compound & case & functional & remark & result \\
\hline
(2×2)-O/Ru(0001) (0.25 ML, hcp hollow) & C atom (bonded to 3 H and C; 5.5 Å above the adsorbate-free surface's top heavy atom; one of 3 alike) of intact adsorbed Si(OEt)4, coverage 0.99 per nm² & RPBE ΔSCF on r2SCAN+rVV10 geometries & its lab check passed, but had no case like this; the hole is probably overscreened in this small cell; a charge-transfer final state, so the main line may lie higher & C 1s core-level binding energy relative to EF (calibrated against one experimental peak) 286.21 eV \\
magnesium oxide (MgO) & Mg-site Sc, charge +1, no free-carrier scattering, 1e20 defects/cm³ & PBEsol (partly with r2SCAN force constants) + T-matrix and Boltzmann transport & the same calculation in r2SCAN missed its lab check on dopants that give free carriers; the defect's scattering is probably a little low & lattice thermal conductivity κL at 300 K for a boundary mean free path of 20 nm 18.2 W/mK; lattice thermal conductivity κL at 300 K for a boundary mean free path of 100 nm 29.6 W/mK; lattice thermal conductivity κL at 300 K for a boundary mean free path of 1000 nm 40.0 W/mK \\
amorphous SiO2 with 4.1 OH/nm² & reaction C2H3O2* + NH3 → AcOH + NH2* at a full inhibitor layer of acetic acid (bound by AcOH + OH* → C2H3O2* + H2O; 3.4 per nm²), 1.45 nm² cell & ωB97M-V//r2SCAN+rVV10 & r2SCAN+rVV10 missed its lab check on layers' densities and losses; a higher saddle may lie on the way; one patch of a glass that a learned potential made; the slab has a lower form & reaction barrier from the adsorbed state 0.85 eV; transition-state energy relative to the separated reactants 0.37 eV \\
low-density a-InGaZnO4 (ρ = 5.24 g/cm³) & In atom (neighbours O at 2.05, 2.09, 2.13 and 2.29 Å; nearest metal Zn at 3.07 Å; 3.71 Å from the defect) with the most spin in its sphere at an O vacancy holding one H (charge 0; as H on metal; the missing O was bonded to 1 In, 1 Ga and 1 Zn; nearest metals Zn at 1.9 Å, In at 2.3 Å, Ga at 3.2 Å, In at 3.7 Å and In at 3.8 Å) & HSE06 on r2SCAN geometries & not checked against measurements; a learned potential made the glass; it may ionize in a larger cell; this method's Ga and In couplings were 30 to 70% too small in two measured radicals; the isotropic part lacks core polarization; this form is never the stable one in HSE06 & A_iso(¹¹⁵In) 3530 MHz; principal hyperfine parameter Aii of ¹¹⁵In (smallest in magnitude) 3500 MHz; intermediate-magnitude principal value of the ¹¹⁵In hyperfine tensor 3503 MHz; ¹¹⁵In hyperfine coupling tensor principal component (largest in magnitude) 3588 MHz \\
scandium interstitial in amorphous Si3N4 & mean over cells' lowest sites & DD-PBE0 on r2SCAN geometries & not checked against measurements; a learned potential made the glass; the guest binds to a flaw of the glass in some cells & trap level Et − Ev (3+/+) 1.90 eV \\
fluorinated β-Ga2O3(010), with 2.9 terminal F and 8.7 bridging F per nm² & etch step HF(g) → F (on 1 Ga) + H (on 1 O) (HF splitting its H-F bond, starting over Ga and O), 1.37 nm² cell & r2SCAN+rVV10 & the surface is metastable, as it has a lower form & μ⊥(products adsorbed) − μ⊥(initial surface) per cell, positive toward the vacuum -0.06 e Å \\
gas-phase abstraction from ZrF4 by atomic hydrogen to form ZrF3 and HF & - & transition-state theory with Eckart tunneling on PW6B95-D3(BJ)//ωB97X-D3(BJ) & not checked against measurements & log₁₀ of the second-order rate constant (cm³ molecule⁻¹ s⁻¹) in the infinite-pressure limit at 100 °C -22.6; log₁₀ of the second-order rate constant (cm³ molecule⁻¹ s⁻¹) in the infinite-pressure limit at 200 °C -20.0; log₁₀ of the second-order rate constant (cm³ molecule⁻¹ s⁻¹) in the infinite-pressure limit at 300 °C -18.2; log₁₀ of the second-order rate constant (cm³ molecule⁻¹ s⁻¹) in the infinite-pressure limit at 400 °C -17.0 \\
wurtzite AlN with Y on 25% of the cation sites & stress-free, one quasi-random Al36Y12N48 cell, uniform polarization reversal through the layered hexagonal structure & r2SCAN+rVV10 & - & transition-state volume per cation 23.09 Å³; saddle-point c/a ratio 1.294; theoretical E_gap (at the transition state) 2.06 eV \\